Q: What does HSE06 + a hydrogenic model with r2SCAN's band mass give for Ga-site Ta in GaInZnO4 (space group R3m) (remark: spin-orbit coupling matters here, and is left out; less sure for a partly filled d or f shell; the host's gap may be too narrow)?
A: The trap level Et − Ev (+/2+) is 2.93 eV, the trap depth Ec − Et (+/2+) is 0.11 eV, the trap level Et − Ev (0/+) is 3.01 eV and the donor ionization energy (0/+) is 0.03 eV.

Q: What does hybrid DFT (HSE06) give for O-site N in t-ZrO2 (remark: an unsure finite-size correction; the host's gap may be too narrow; not checked against measurements)?
A: The trap level Et − Ev (4+/5+) is 1.40 eV and the trap depth Ec − Et (4+/5+) is 4.34 eV.